Computed values

Task: estimate the r²SCAN+rVV10 result for the reaction Si2H6(g) → Si2H5* + H* (dissociative adsorption) at two neighbouring top atoms (bare Si and bare Si) on Si(111) with H termination away from the reaction site (slab model with a 1.15 nm² lateral cell) (remark: this method missed its lab check on barriers; the saddle may be that of another motion).
Answer: activation barrier from the adsorbed state 0.07 eV, TS energy vs. separated reactants -0.21 eV, reverse activation barrier E_a(rev) 2.40 eV and overall reaction barrier, maximum energy rise from any state to a subsequent state 0.07 eV

Task: estimate the RPBE//r²SCAN+rVV10 result for the etch step (*NH)2(*O)SiF + H2O(g) → (*NH)2SiF(OH) + *OH (H2O breaking the Si-O back bond; NH in place of two of the site's O neighbours) on α-cristobalite SiO2 cut along the (101) plane and hydroxylated to 4.9 Q³ Si–OH groups per nm² (simulation box with 1.63 nm² in-plane area) (remark: r2SCAN+rVV10 missed its lab check on barriers).
Answer: energy barrier from the adsorbed reactants to the transition state 2.07 eV, E_TS (relative to separated reactants) 1.72 eV and backward barrier 1.15 eV